Simulation summary

fluorinated α-Al2O3(0001) (15.3 bridging F/nm²) with adsorbed MoCl5 (not dissociated, surface concentration 0.73E14 cm-2) was studied in HSE06-D3//r2SCAN+rVV10 (remark: not checked against measurements), where its adsorption energy (negative if bound) equals -0.63 eV. Within RPA+rSE@PBEsol//r2SCAN+rVV10, acetic acid adsorbed on β-Si3N4(0001) with 6.0 OH and 6.0 NH per nm² (not dissociated, surface concentration 0.67E14 cm-2) (remark: not checked against measurements; the surface is metastable, as it has a lower form) is found to have an adsorption energy (negative if bound) of -0.77 eV. Within RPBE//rev-vdW-DF2, RuOF4/Ru(0001) (remark: the same calculation in rev-vdW-DF2 missed its lab check) is found to have an adsorption energy (negative if bound) of -2.98 eV and a formation energy (against Ru(s), HF(g), H2O(g) and H2(g)) of 1.61 eV. NH3 adsorbed on Mo(111) was studied in r2SCAN+rVV10//rev-vdW-DF2 (remark: the same calculation in rev-vdW-DF2 missed its lab check), where its adsorption energy (negative if bound) equals -1.20 eV.